DFT results

crystal  symmetry  case  functional  result
Ag2ZnGeTe4  I-42m  Br substituting for Te, 1 in 16  PBEsol  substitution energy -0.36 eV
monoclinic Ba6NO3F2  C2/m, monoclinic  -  r²SCAN  shortest distance between two atoms 2.681 Å
orthorhombic calcium zinc cadmium nitride (Ca4ZnCdN4)  Cmmm, orthorhombic  -  PET-OMAD-S (machine-learned potential)  formation energy -0.72 eV/atom
monoclinic Zr-Ni-Cu compound Zr2NiCu  P21/m, monoclinic  (010) facet, t_film = 4.1 Å  HSE06  density of states within about 0.2 eV of the Fermi level 0.447 states/eV per atom
tetragonal scandium nickel carbide (ScNiC2)  P4/nmm, tetragonal  (100) facet, t_film = 6.7 Å  HSE06  density of states within about 0.2 eV of the Fermi level 0.307 states/eV per atom
tetragonal Zr-Ir-Ga compound Zr4IrGa  I422, tetragonal  -  WC  density of states within about 0.2 eV of the Fermi level 0.950 states/eV per atom
monoclinic RhSbO4  P21/c, monoclinic  (010) facet, t_film = 9.2 Å  SevenNet-l3i5 (machine-learned potential)  surface energy 1.09 J/m2
orthorhombic hafnium titanium nitride (Hf3TiN)  Amm2, orthorhombic  -  PET-OMAD-S (machine-learned potential)  highest zone-centre vibration of the computed cell 532.0 cm⁻¹